Si monovacancy in the vicinity of the Si0.75Ge0.25(001)/SiO2 interface with Si0.75Ge0.25 biaxially strained to the Si lattice parameter, z = 0.6 Å into Si0.75Ge0.25, with z = 0 at interface 2, site surrounded by 2 O and 2 Si nearest neighbours | TASK (remark: one site in one model; shallow levels aren't counted; includes a wider rearrangement of the stack) | stable charge state across the Si0.75Ge0.25 band gap: 0.00 e
C on Si's site near the interface of HfO2/SiO2 on Si0.75Ge0.25(001) strained to Si, 3.1 Å into the Si0.75Ge0.25 from interface 1, the upper (001) face of Si0.75Ge0.25 against SiO2 | HSE06 hybrid DFT (remark: one site in one model; shallow levels aren't counted) | stable charge state across the Si0.75Ge0.25 band gap: 0.00 e